Relaxed structures from a DFT study of an N vacancy near the interface of Si3N4 on the polar faces of GaN

They can include metastable forms and reference structures, such as a clean host or a free molecule. Learned potentials proposed many of the starting structures, and made any amorphous part.

A periodic cell (Ga75H21N145Si50, charge +1), relaxed in r2SCAN:
291
Lattice="11.4786 0 0 -0.4415 11.4701 0 -0.2932 -0.2245 23.9293" pbc="T T T"
H 7.188 10.321 0.047
N 10.165 1.214 0.466
N 0.023 6.599 0.551
N 9.17 4.38 0.693
N 1.692 0.423 0.831
N 6.997 1.951 0.791
N 3.849 2.709 0.839
N 0.761 3.548 0.845
N 6.12 4.97 0.752
N 3.052 5.768 0.846
N 2.168 8.847 0.834
N 10.543 9.621 0.782
N 4.314 11.095 0.824
N 8.3 7.344 0.927
N 5.262 8.073 0.893
N 7.415 10.398 1.027
Ga 8.736 2.486 1.272
Ga 9.235 10.953 1.325
Ga 0.409 1.662 1.375
Ga 5.699 3.162 1.414
Ga 10.942 4.855 1.427
Ga 4.743 6.257 1.41
Ga 1.78 7.018 1.363
Ga 10.13 7.827 1.35
Ga 0.843 10.174 1.388
Ga 6.538 0.274 1.488
Ga 3.369 0.9 1.471
Ga 2.585 4.082 1.463
Ga 7.837 5.552 1.454
Ga 3.915 9.327 1.504
Ga 6.997 8.604 1.562
N 0.357 1.737 3.341
N 8.795 2.502 3.275
N 10.964 4.828 3.339
N 1.689 7.086 3.342
N 10.105 7.843 3.307
N 9.221 10.933 3.296
N 6.535 0.2 3.423
N 3.471 0.95 3.411
N 5.655 3.259 3.367
N 2.569 4.002 3.402
N 7.872 5.547 3.371
N 4.811 6.316 3.374
N 3.908 9.363 3.416
N 0.814 10.123 3.358
N 7.002 8.61 3.462
Ga 1.68 0.447 3.993
Ga 10.09 1.233 3.99
Ga 7.013 2.001 3.97
Ga 3.9 2.738 4.027
Ga 0.801 3.51 3.994
Ga 9.207 4.27 3.982
Ga 6.101 5.034 4.014
Ga 3.022 5.809 3.978
Ga -0.054 6.6 4.014
Ga 8.351 7.332 4.012
Ga 2.118 8.857 4.015
Ga 10.53 9.642 3.972
Ga 7.46 10.422 4.009
Ga 5.23 8.081 4.054
Ga 4.34 11.156 4.058
N 10.091 1.23 5.949
N 7.009 1.999 5.931
N 0.804 3.522 5.946
N 9.213 4.286 5.929
N 3.02 5.817 5.937
N 8.344 7.349 5.949
N 10.525 9.651 5.928
N 1.684 0.463 5.96
N 3.899 2.753 5.977
N 6.116 5.045 5.951
N -0.068 6.59 5.958
N 5.229 8.101 5.982
N 2.127 8.878 5.958
N 7.458 10.419 5.955
N 4.341 11.166 5.998
Ga 6.564 0.215 6.581
Ga 3.444 0.972 6.609
Ga 0.375 1.745 6.607
Ga 8.767 2.507 6.577
Ga 5.676 3.261 6.576
Ga 2.57 4.041 6.585
Ga 10.976 4.801 6.59
Ga 7.883 5.564 6.561
Ga 4.782 6.308 6.59
Ga 1.708 7.093 6.59
Ga 10.1 7.883 6.598
Ga 7.007 8.628 6.568
Ga 3.892 9.37 6.595
Ga 0.804 10.15 6.604
Ga 9.219 10.917 6.604
N 6.556 0.211 8.541
N 8.764 2.522 8.525
N 5.673 3.264 8.524
N 2.568 4.049 8.542
N 10.987 4.811 8.543
N 7.88 5.585 8.498
N 4.788 6.303 8.531
N 1.713 7.104 8.53
N 10.104 7.917 8.547
N 7.003 8.64 8.507
N 3.891 9.36 8.529
N 3.443 0.978 8.576
N 0.382 1.755 8.578
N 0.809 10.151 8.569
N 9.22 10.927 8.565
Ga 3.898 2.791 9.148
Ga 9.201 4.325 9.132
Ga -0.057 6.622 9.143
Ga 8.334 7.37 9.13
Ga 5.241 8.095 9.129
Ga 4.335 11.133 9.122
Ga 1.672 0.447 9.219
Ga 10.082 1.251 9.177
Ga 7.001 2.003 9.15
Ga 0.828 3.54 9.231
Ga 6.13 5.047 9.15
Ga 3.018 5.83 9.194
Ga 2.134 8.873 9.217
Ga 7.449 10.407 9.165
Ga 10.544 9.685 9.278
N 8.342 7.399 11.047
N 5.266 8.07 11.044
N 10.067 1.278 11.116
N 7.005 1.995 11.113
N 3.894 2.792 11.117
N 9.19 4.369 11.06
N 6.14 5.015 11.101
N 3.017 5.836 11.139
N -0.067 6.664 11.062
N 7.432 10.421 11.136
N 4.299 11.099 11.073
N 1.683 0.433 11.221
N 0.827 3.557 11.234
N 2.143 8.859 11.158
N 10.551 9.759 11.312
Ga 3.467 0.972 11.518
Ga 6.495 0.195 11.639
Ga 8.777 2.592 11.69
Ga 5.679 3.247 11.71
Ga 10.952 4.902 11.657
Ga 7.863 5.654 11.743
Ga 4.804 6.3 11.728
Ga 6.996 8.615 11.706
Ga 0.347 1.743 11.83
Ga 1.675 7.078 11.82
Ga 10.081 7.919 11.759
Ga 3.937 9.278 11.794
Ga 9.136 11.027 11.822
Ga 2.603 4.096 11.891
Ga 0.927 10.098 12.012
H 3.678 1.243 13.274
H 0.236 1.519 13.369
N 6.112 0.205 13.498
N 8.932 2.959 13.559
N 10.767 5.225 13.591
N 5.124 6.097 13.615
N 6.971 8.371 13.61
N 4.034 8.602 13.586
N 8.075 5.813 13.668
N 1.385 7.113 13.741
N 9.971 7.857 13.666
N 9.01 0.045 13.846
N 5.481 3.038 13.795
N 2.995 4.306 13.764
H -0.031 4.563 13.988
N 1.552 9.78 13.952
Si 4.931 1.262 14.148
H 6.462 3.063 14.096
Si 9.135 4.596 14.1
Si 8.361 7.472 14.192
Si 5.427 7.711 14.158
Si 4.619 4.653 14.301
Si -0.232 6.868 14.275
H 0.471 2.644 14.42
Si 2.524 8.301 14.378
H 9.226 10.933 14.407
Si 6.928 11.283 14.539
Si 8.96 1.718 14.708
N 0.576 3.405 15.098
Si 2.175 3.946 15.197
Si 0.826 10.427 15.281
N 1.397 0.659 15.528
N 7.475 1.378 15.479
N 4.324 0.431 15.572
H 4.088 10.904 15.621
N 3.284 2.66 15.746
N 10.592 10.514 15.739
N 9.243 4.299 15.762
N 10.18 1.818 15.914
N 5.576 7.857 15.882
N 8.383 7.921 15.911
N -0.406 6.801 16.041
N 6.729 10.454 16.03
N 4.779 4.689 16.051
Si 2.845 1.128 16.218
Si 10.676 3.448 16.16
Si -0.159 0.678 16.32
H 9.096 5.077 16.393
N 1.999 5.253 16.386
Si 6.929 8.744 16.469
Si 4.083 7.992 16.715
Si 6.883 0.558 16.83
Si 4.508 3.168 16.831
Si 9.74 7.577 16.922
N 1.204 9.745 16.933
Si 3.522 5.294 17.168
Si 0.528 5.763 17.156
Si -0.435 10.079 17.348
N 5.737 2 17.521
N 3.942 9.46 17.514
N -0.35 4.185 17.608
H 6.512 2.668 17.672
H 6.801 6.049 17.82
N 2.563 1.281 17.897
N -0.141 0.22 18.047
N 3.977 6.669 18.003
Si 2.41 9.333 18
N 3.586 3.852 18.12
N 9.391 6.38 18.087
N 10.227 8.857 18.058
N 7.054 8.851 18.183
H 1.959 0.579 18.307
N 7.268 0.342 18.477
N 0.616 6.747 18.61
Si 7.915 5.961 18.781
Si 2.703 2.646 18.918
Si 10.08 3.85 19.027
Si 7.483 10.325 19.027
H 8.693 2.094 19.087
N 9.702 2.17 19.132
Si 5.939 1.167 19.316
N 8.342 4.382 19.314
Si 10.564 6.469 19.364
Si 10.404 0.639 19.483
N 1.988 8.852 19.586
Si 4.238 6.283 19.748
Si 6.487 8.114 19.697
N 9.059 10.614 19.662
Si 10.151 9.239 19.788
N 5.016 -0.168 19.992
N 1.359 2.978 19.97
Si 1.561 7.212 20.035
N 3.884 2.191 20.061
N 5.402 4.895 20.112
N 10.941 4.933 20.062
N 7.488 6.84 20.228
N 4.868 7.91 20.244
N 6.39 2.503 20.319
N 2.561 5.814 20.268
Si 7.103 4.065 20.442
N 9.921 7.688 20.369
N 6.667 9.704 20.391
N 2.152 0.266 20.549
Si 1.129 4.601 20.614
Si 4.868 3.366 20.719
Si 3.795 0.664 20.824
Si 1.666 10.037 20.833
Si 4.796 9.663 20.88
N -0.069 9.835 20.874
Si 1.153 1.568 21.088
N 11.02 0.915 21.184
H -0.455 10.681 21.311
Si 8.689 7.303 21.493
N 0.711 7.304 21.636
H 0.185 8.182 21.622
N 3.153 9.86 21.796
Si 7.288 10.032 21.985
N 8.378 0.237 22.193
N 7.344 4.286 22.171
N 0.768 4.777 22.318
N 4.495 3.624 22.375
N 9.537 5.959 22.372
N 8.22 8.672 22.36
N 4.119 0.924 22.482
Si 9.814 1.227 22.547
N 10.112 2.996 22.536
H 5.473 6.1 22.537
N 5.548 10.098 22.463
H 7.603 0.742 22.645
N 1.695 2.275 22.555
Si -0.176 6.177 22.678
Si 8.956 4.35 22.852
Si 5.765 4.709 22.939
Si 4.085 10.821 23.024
Si 3.441 2.387 23.055
Si 0.38 3.314 23.058
H 1.942 8.618 23.743
H 10.184 9.379 23.69
H 7.955 7.294 23.848
H 5.006 7.909 23.804

A periodic cell (Ga75H21N145Si50, charge +3), relaxed in HSE06:
291
Lattice="11.4786 0 0 -0.4415 11.4701 0 -0.2932 -0.2245 23.9293" pbc="T T T"
H 7.189 10.313 0.031
N 10.162 1.213 0.446
N 0.013 6.585 0.583
N 9.179 4.386 0.702
N 1.689 0.413 0.845
N 6.99 1.947 0.798
N 6.117 4.963 0.766
N 10.537 9.613 0.792
N 4.314 11.084 0.826
N 3.838 2.698 0.857
N 0.756 3.542 0.854
N 3.043 5.762 0.861
N 8.297 7.341 0.919
N 5.253 8.065 0.904
N 2.16 8.84 0.856
N 7.412 10.389 1.01
Ga 8.728 2.483 1.275
Ga 9.228 10.948 1.324
Ga 0.405 1.653 1.379
Ga 5.694 3.153 1.43
Ga 4.734 6.251 1.428
Ga 1.779 7.014 1.394
Ga 10.119 7.828 1.375
Ga 0.835 10.167 1.407
Ga 6.542 0.266 1.492
Ga 3.362 0.887 1.489
Ga 2.578 4.077 1.483
Ga 10.941 4.842 1.455
Ga 7.835 5.551 1.465
Ga 3.908 9.319 1.519
Ga 6.989 8.6 1.564
N 0.346 1.731 3.341
N 8.785 2.499 3.272
N 10.092 7.838 3.322
N 9.209 10.93 3.294
N 6.526 0.192 3.423
N 3.462 0.941 3.423
N 5.646 3.253 3.375
N 2.559 3.997 3.415
N 10.954 4.822 3.357
N 7.861 5.543 3.376
N 4.799 6.31 3.388
N 1.679 7.08 3.363
N 3.898 9.358 3.427
N 0.803 10.117 3.372
N 6.991 8.605 3.462
Ga 1.668 0.442 3.998
Ga 10.078 1.229 3.987
Ga 7.004 1.994 3.972
Ga 3.891 2.731 4.032
Ga 0.791 3.501 4.001
Ga 9.194 4.263 3.987
Ga 6.09 5.027 4.02
Ga 3.011 5.802 3.993
Ga -0.066 6.595 4.026
Ga 8.335 7.327 4.019
Ga 2.109 8.854 4.028
Ga 10.517 9.641 3.978
Ga 7.448 10.416 4.01
Ga 5.219 8.077 4.06
Ga 4.334 11.149 4.065
N 10.074 1.227 5.944
N 6.993 1.992 5.934
N 0.79 3.516 5.949
N 9.194 4.28 5.931
N 10.508 9.649 5.934
N 1.669 0.458 5.968
N 3.887 2.747 5.979
N 6.1 5.038 5.957
N 3.004 5.811 5.953
N -0.086 6.586 5.97
N 8.321 7.343 5.953
N 5.212 8.098 5.99
N 2.113 8.873 5.974
N 7.44 10.413 5.956
N 4.328 11.159 6.007
Ga 6.551 0.211 6.582
Ga 3.432 0.969 6.602
Ga 0.355 1.741 6.599
Ga 8.75 2.5 6.573
Ga 5.66 3.253 6.576
Ga 2.556 4.028 6.581
Ga 10.956 4.79 6.581
Ga 7.866 5.557 6.562
Ga 4.771 6.304 6.588
Ga 1.691 7.087 6.592
Ga 10.074 7.879 6.587
Ga 6.988 8.625 6.569
Ga 3.878 9.366 6.601
Ga 0.788 10.146 6.604
Ga 9.198 10.919 6.595
N 6.538 0.206 8.547
N 8.744 2.514 8.522
N 5.651 3.256 8.53
N 2.553 4.032 8.541
N 10.961 4.798 8.537
N 7.858 5.578 8.502
N 4.773 6.303 8.536
N 1.688 7.098 8.546
N 10.066 7.913 8.538
N 6.976 8.637 8.513
N 3.87 9.36 8.55
N 3.429 0.976 8.573
N 0.358 1.755 8.57
N 0.79 10.148 8.586
N 9.192 10.932 8.556
Ga 6.984 1.999 9.147
Ga 9.175 4.311 9.122
Ga 6.109 5.036 9.143
Ga -0.103 6.61 9.099
Ga 8.298 7.363 9.124
Ga 5.222 8.091 9.128
Ga 4.319 11.143 9.114
Ga 1.658 0.464 9.19
Ga 10.063 1.25 9.173
Ga 3.884 2.779 9.154
Ga 0.809 3.536 9.215
Ga 3.006 5.808 9.16
Ga 2.115 8.87 9.202
Ga 10.501 9.683 9.238
Ga 7.43 10.402 9.163
N -0.139 6.65 11.025
N 10.055 1.281 11.12
N 6.988 1.993 11.11
N 3.88 2.773 11.143
N 9.156 4.352 11.057
N 6.107 5.007 11.097
N 3 5.81 11.112
N 8.292 7.389 11.052
N 5.233 8.071 11.066
N 7.415 10.407 11.138
N 4.283 11.115 11.08
N 1.669 0.47 11.192
N 0.811 3.569 11.226
N 2.114 8.855 11.214
N 10.489 9.755 11.267
Ga 6.496 0.196 11.637
Ga 3.453 0.971 11.554
Ga 10.91 4.88 11.627
Ga 8.753 2.579 11.702
Ga 5.668 3.239 11.719
Ga 7.832 5.632 11.724
Ga 4.78 6.286 11.711
Ga 1.612 7.001 11.659
Ga 10.027 7.92 11.723
Ga 6.967 8.614 11.726
Ga 3.953 9.319 11.738
Ga 0.326 1.766 11.825
Ga 9.105 11.041 11.825
Ga 2.591 4.076 11.89
Ga 0.815 10.17 11.862
H 0.286 1.56 13.381
N 6.18 0.148 13.484
H 3.79 1.16 13.45
N 8.915 2.945 13.576
N 10.74 5.218 13.568
N 5.062 6.106 13.602
N 1.303 7.13 13.64
N 9.899 7.843 13.637
N 6.892 8.329 13.646
N 3.927 8.623 13.633
N 8.035 5.769 13.659
N 5.534 3.069 13.802
N 3.008 4.294 13.759
Si 2.277 8.478 13.753
N 1.379 9.894 13.796
N 9.053 0.062 13.852
H -0.039 4.581 13.97
H 6.519 3.152 14.074
Si 9.115 4.572 14.093
Si 5.117 1.254 14.236
Si -0.307 6.858 14.212
Si 8.299 7.415 14.16
Si 5.322 7.685 14.182
Si 4.626 4.641 14.295
H 0.53 2.74 14.404
H 9.304 10.992 14.417
Si 6.997 11.248 14.544
Si 8.942 1.715 14.749
N 0.625 3.475 15.112
Si 2.236 3.982 15.219
Si 0.805 10.411 15.265
N 7.432 1.342 15.463
N 1.6 0.581 15.611
N 10.591 10.648 15.647
N 4.737 0.579 15.826
N 3.298 2.711 15.806
N 9.258 4.31 15.762
N 10.253 1.855 15.884
N 5.56 7.809 15.89
N 8.383 7.848 15.899
N 4.796 4.752 16.048
N -0.389 6.799 15.983
N 6.779 10.392 15.986
Si 10.705 3.482 16.137
Si -0.03 0.757 16.293
Si 3.072 1.127 16.27
Si 6.953 8.736 16.302
H 9.098 5.091 16.38
N 2.108 5.377 16.37
H 3.389 9.514 16.56
Si 6.434 0.614 16.674
N 1.006 9.534 16.835
Si 4.542 3.247 16.851
Si 9.754 7.548 16.869
Si 0.585 5.772 17.062
Si 3.614 5.349 17.209
Si -0.562 10.118 17.247
N 3.391 8.796 17.275
Si 4.838 7.954 17.401
N 5.77 2.211 17.564
N -0.269 4.246 17.566
H 6.584 2.809 17.728
H 6.961 5.953 17.791
N 2.698 1.279 17.928
N -0.123 0.23 17.999
Si 1.824 8.574 17.951
N 10.095 8.89 17.981
N 9.512 6.378 18.084
N 6.507 8.718 18.084
N 3.597 3.918 18.158
N 4.298 6.541 18.212
N 6.966 0.302 18.315
H 2.271 0.491 18.392
N 0.843 6.971 18.446
Si 8.032 5.955 18.798
Si 2.796 2.652 18.931
Si 7.283 10.399 18.915
N 9.787 2.257 19.049
Si 10.195 3.942 19.008
H 8.774 2.245 19.087
Si 5.808 1.236 19.293
Si 10.723 6.609 19.296
Si 10.389 0.681 19.393
N 8.471 4.425 19.416
N 8.933 10.673 19.492
N 1.994 8.794 19.66
Si 10.071 9.311 19.721
Si 6.466 8.085 19.793
N -0.313 5.085 19.942
Si 4.344 6.186 19.933
N 4.059 2.123 19.997
N 1.477 3.002 20.008
N 4.535 11.25 19.989
N 5.491 4.849 20.227
N 7.571 6.887 20.186
Si 1.685 7.241 20.315
N 10.004 7.739 20.331
N 6.672 9.701 20.337
N 6.488 2.471 20.35
N 2.624 5.817 20.385
N 4.876 7.871 20.378
N 2.146 0.301 20.538
Si 7.188 4.037 20.491
Si 1.226 4.611 20.661
N -0.109 9.91 20.75
Si 3.794 0.62 20.847
Si 4.976 3.297 20.794
Si 1.64 10.075 20.783
Si 4.75 9.672 20.908
N 10.991 0.944 21.121
Si 1.143 1.586 21.08
H -0.471 10.771 21.181
Si 8.769 7.33 21.467
H 0.181 8.211 21.674
N 0.72 7.345 21.758
N 3.122 9.886 21.793
Si 7.301 10.062 21.941
N 8.379 0.248 22.165
N 7.37 4.293 22.207
N 0.767 4.779 22.331
N 9.57 5.968 22.343
N 8.259 8.71 22.278
N 4.502 3.592 22.401
N 5.552 10.109 22.434
N 4.11 0.924 22.489
Si 9.81 1.235 22.538
N 10.122 3.008 22.524
H 7.595 0.758 22.589
N 1.679 2.267 22.563
H 5.462 6.083 22.559
Si -0.178 6.164 22.741
Si 8.975 4.358 22.877
Si 5.772 4.697 22.963
Si 4.084 10.824 23.037
Si 3.425 2.372 23.084
Si 0.376 3.311 23.075
H 10.182 9.374 23.704
H 7.957 7.267 23.841
H 4.99 7.893 23.816
H 1.93 8.614 23.767

A periodic cell (Ga75H21N145Si50, charge +3), relaxed in HSE06:
291
Lattice="11.4786 0 0 -0.4415 11.4701 0 -0.2932 -0.2245 23.9293" pbc="T T T"
H 7.198 10.31 0.035
N 10.16 1.213 0.443
N 0.022 6.605 0.555
N 9.179 4.388 0.697
N 1.688 0.419 0.847
N 6.989 1.953 0.798
N 0.755 3.548 0.849
N 6.117 4.968 0.765
N 10.539 9.621 0.791
N 4.31 11.091 0.822
N 3.834 2.702 0.854
N 3.048 5.768 0.865
N 8.299 7.346 0.925
N 5.257 8.071 0.906
N 2.164 8.848 0.85
N 7.412 10.394 1.015
Ga 8.729 2.487 1.271
Ga 9.23 10.953 1.325
Ga 0.404 1.66 1.375
Ga 5.692 3.158 1.427
Ga 10.945 4.857 1.438
Ga 4.737 6.258 1.43
Ga 1.78 7.021 1.382
Ga 10.126 7.832 1.365
Ga 0.838 10.173 1.407
Ga 6.541 0.271 1.489
Ga 3.361 0.894 1.49
Ga 2.578 4.084 1.48
Ga 7.837 5.555 1.462
Ga 3.911 9.325 1.518
Ga 6.993 8.604 1.569
N 0.349 1.738 3.34
N 8.789 2.505 3.27
N 10.959 4.832 3.346
N 10.098 7.844 3.316
N 9.213 10.936 3.295
N 6.53 0.199 3.422
N 3.466 0.949 3.424
N 5.649 3.26 3.374
N 2.563 4.004 3.413
N 7.866 5.549 3.375
N 4.805 6.317 3.39
N 1.684 7.088 3.357
N 3.903 9.365 3.428
N 0.808 10.123 3.373
N 6.996 8.612 3.466
Ga 1.672 0.449 3.997
Ga 10.082 1.236 3.986
Ga 7.008 2.001 3.97
Ga 3.895 2.739 4.031
Ga 0.794 3.51 3.995
Ga 9.2 4.271 3.982
Ga 6.096 5.033 4.02
Ga 3.016 5.81 3.989
Ga -0.06 6.602 4.021
Ga 8.342 7.333 4.016
Ga 2.114 8.86 4.027
Ga 10.522 9.646 3.977
Ga 7.453 10.424 4.01
Ga 5.224 8.083 4.062
Ga 4.338 11.157 4.066
N 10.08 1.235 5.944
N 7 2 5.934
N 0.798 3.525 5.946
N 9.203 4.288 5.929
N 10.516 9.655 5.935
N 1.677 0.466 5.97
N 3.894 2.755 5.98
N 6.108 5.045 5.959
N 3.013 5.818 5.952
N -0.077 6.593 5.968
N 8.33 7.35 5.953
N 5.22 8.105 5.994
N 2.122 8.88 5.975
N 7.447 10.42 5.958
N 4.336 11.167 6.009
Ga 6.559 0.219 6.583
Ga 3.441 0.978 6.602
Ga 0.362 1.75 6.596
Ga 8.757 2.508 6.572
Ga 5.668 3.261 6.578
Ga 2.563 4.037 6.58
Ga 10.964 4.798 6.58
Ga 7.875 5.565 6.562
Ga 4.779 6.311 6.59
Ga 1.7 7.094 6.591
Ga 10.083 7.885 6.587
Ga 6.998 8.632 6.57
Ga 3.887 9.374 6.601
Ga 0.797 10.153 6.602
Ga 9.206 10.926 6.594
N 8.754 2.523 8.524
N 5.661 3.265 8.534
N 2.564 4.041 8.544
N 10.973 4.806 8.537
N 7.87 5.586 8.504
N 4.784 6.312 8.539
N 1.7 7.104 8.547
N 10.079 7.918 8.539
N 6.989 8.645 8.516
N 6.55 0.216 8.55
N 3.442 0.987 8.575
N 0.368 1.765 8.569
N 3.884 9.369 8.552
N 0.802 10.155 8.587
N 9.203 10.939 8.557
Ga 9.187 4.319 9.124
Ga 6.121 5.046 9.145
Ga -0.09 6.616 9.101
Ga 8.311 7.371 9.128
Ga 5.236 8.099 9.13
Ga 4.331 11.152 9.115
Ga 1.669 0.474 9.184
Ga 10.074 1.258 9.171
Ga 6.995 2.009 9.15
Ga 3.894 2.79 9.159
Ga 0.82 3.545 9.217
Ga 3.018 5.816 9.165
Ga 2.13 8.875 9.2
Ga 10.512 9.688 9.235
Ga 7.44 10.41 9.165
N -0.121 6.654 11.029
N 10.067 1.287 11.119
N 6.999 2.005 11.116
N 9.173 4.359 11.06
N 6.122 5.019 11.101
N 3.014 5.819 11.12
N 8.311 7.398 11.058
N 5.251 8.082 11.071
N 7.426 10.417 11.145
N 4.296 11.126 11.084
N 1.682 0.483 11.183
N 3.891 2.787 11.153
N 0.824 3.577 11.23
N 2.135 8.859 11.215
N 10.503 9.76 11.266
Ga 3.464 0.982 11.55
Ga 6.509 0.209 11.646
Ga 10.926 4.887 11.637
Ga 8.767 2.586 11.703
Ga 5.68 3.254 11.727
Ga 7.849 5.639 11.727
Ga 4.796 6.298 11.716
Ga 1.625 7.008 11.669
Ga 10.049 7.924 11.73
Ga 6.986 8.622 11.733
Ga 3.974 9.33 11.74
Ga 0.339 1.774 11.824
Ga 0.833 10.181 11.839
Ga 9.119 11.047 11.822
Ga 2.601 4.088 11.903
H 0.3 1.559 13.379
N 6.189 0.17 13.495
H 3.801 1.183 13.463
N 8.94 2.945 13.575
N 10.766 5.218 13.581
N 5.079 6.122 13.607
N 9.929 7.841 13.64
N 3.955 8.64 13.646
N 8.058 5.771 13.661
N 1.318 7.16 13.657
N 6.918 8.335 13.657
Si 2.302 8.5 13.741
N 5.539 3.094 13.819
N 3.002 4.33 13.78
N 1.434 9.938 13.756
N 9.064 0.066 13.863
H -0.022 4.574 13.986
H 6.523 3.183 14.089
Si 9.138 4.572 14.097
Si 5.127 1.28 14.245
Si -0.285 6.856 14.243
Si 8.33 7.416 14.161
Si 5.348 7.695 14.194
Si 4.624 4.669 14.31
H 0.553 2.726 14.436
H 9.308 10.983 14.415
Si 7.005 11.266 14.555
Si 8.959 1.722 14.754
N 0.633 3.469 15.137
Si 2.23 4.016 15.245
Si 0.874 10.483 15.208
N 7.444 1.36 15.471
N 1.614 0.642 15.594
N 10.675 10.61 15.654
N 4.743 0.598 15.841
N 3.333 2.759 15.812
N 9.263 4.292 15.763
N 10.263 1.834 15.897
N 5.594 7.819 15.906
N 8.422 7.856 15.889
N -0.386 6.781 16.012
N 6.796 10.404 15.992
N 4.792 4.815 16.066
Si 10.71 3.47 16.157
Si -0.019 0.74 16.306
Si 3.08 1.183 16.274
Si 7.01 8.747 16.275
H 9.096 5.061 16.395
N 2.071 5.395 16.408
H 3.984 9.964 16.622
Si 6.447 0.657 16.691
N 1.198 9.616 16.8
Si 4.559 3.308 16.872
Si 9.769 7.525 16.891
Si 3.587 5.408 17.209
Si 0.553 5.778 17.154
Si -0.44 10.081 17.248
Si 4.962 8.04 17.443
N 3.837 9.316 17.398
N 5.778 2.244 17.572
N -0.309 4.217 17.602
H 6.585 2.842 17.771
H 6.845 5.957 17.81
N 2.659 1.327 17.919
Si 2.285 9.135 17.929
N -0.068 0.193 18.008
N 10.204 8.86 17.956
N 9.417 6.363 18.086
N 6.62 8.714 18.093
N 3.603 3.97 18.169
N 4.193 6.682 18.181
N 6.969 0.307 18.327
H 2.063 0.616 18.321
N 0.646 6.784 18.6
Si 7.946 5.926 18.785
H 8.734 2.112 18.868
Si 2.782 2.696 18.93
Si 7.285 10.376 18.901
N 9.733 2.173 19.027
Si 10.12 3.86 19.015
Si 5.805 1.238 19.309
Si 10.386 0.628 19.394
N 8.386 4.371 19.353
Si 10.592 6.476 19.364
N 8.944 10.62 19.458
N 2.05 8.818 19.56
Si 10.085 9.255 19.676
Si 6.481 8.076 19.832
Si 4.284 6.212 19.918
N 4.028 2.139 19.993
N 1.453 2.996 19.999
N 10.995 4.941 20.049
N 4.523 11.264 19.992
Si 1.57 7.199 20.066
N 5.444 4.865 20.203
N 7.521 6.827 20.218
N 2.577 5.819 20.303
N 9.916 7.714 20.322
N 6.659 9.709 20.337
N 6.447 2.473 20.374
N 4.87 7.891 20.359
N 2.135 0.285 20.531
Si 7.156 4.028 20.489
Si 1.16 4.6 20.646
N -0.091 9.867 20.697
Si 3.775 0.636 20.838
Si 4.936 3.319 20.789
Si 1.651 10.054 20.774
Si 4.748 9.68 20.905
N 10.985 0.917 21.114
Si 1.132 1.575 21.072
H -0.467 10.707 21.157
Si 8.721 7.315 21.486
N 0.688 7.319 21.616
H 0.133 8.173 21.56
N 3.116 9.874 21.784
Si 7.281 10.063 21.947
N 8.374 0.244 22.159
N 7.358 4.294 22.201
N 0.775 4.784 22.333
N 8.198 8.69 22.297
N 4.483 3.603 22.403
N 9.553 5.973 22.357
N 5.537 10.121 22.433
N 4.091 0.926 22.482
Si 9.806 1.231 22.533
N 10.117 3.001 22.523
H 7.588 0.763 22.567
N 1.666 2.262 22.555
H 5.453 6.087 22.555
Si -0.172 6.18 22.696
Si 8.969 4.358 22.871
Si 5.762 4.701 22.962
Si 4.068 10.829 23.032
Si 3.411 2.376 23.08
Si 0.37 3.315 23.069
H 10.194 9.385 23.702
H 7.952 7.282 23.848
H 4.996 7.898 23.819
H 1.936 8.626 23.762
